First-principles data

Crystal; Symmetry; System; Functional; Formation energy [eV per atom]; experiment
Ta3Sn; Pm-3n; -; DFT-r2SCAN; -0.08; -
tetragonal Hf₈N₅; #115; -; DFT-r2SCAN; -1.48; -
orthorhombic WNi₃; #59; -; DFT-r2SCAN; -0.07; -
cubic Mg₇Sc₁₆CrO₃₂; #215; -; DFT-r2SCAN; -3.50; -
monoclinic Zr₂TiN₂; #12; -; r²SCAN+rVV10; -1.70; -
cubic Mn; #225; spin polarization neglected; DFT-r2SCAN; 0.55; Mn (β, P4332): formation enthalpy = 2 kJ/mol (298 K)
orthorhombic La₄GeTe₃; #65; -; r²SCAN+rVV10; -1.71; -
monoclinic ScMg₃₂Rh₃₁Si₃₂; #8; spin polarization neglected; DFT-r2SCAN; -0.72; -
cubic Ni₇O₈; #225; -; r²SCAN+U; -1.17; -
tetragonal In₂AsSe; #123; -; r²SCAN+rVV10; -0.43; -
tetragonal Mg₂OSe; #129; -; r²SCAN+rVV10; -2.17; -
HeSr3Al2O6; I4/mmm; -; DFT-r2SCAN; -2.86; -